DFT results

Q: What does r2SCAN give for Zr3ZnO (space group Cmcm)?
A: The a-axis resistivity at 300 K is 28 μΩ cm, the electrical resistivity along the b axis at 300 K is 160 μΩ cm and the resistivity ρc at T = 300 K is 80 μΩ cm.

Q: What does PBEsol with spin–orbit coupling give for HfMoP (space group P-62m)?
A: The a-axis resistivity at 300 K is 82 μΩ cm and the resistivity ρc at T = 300 K is 28 μΩ cm.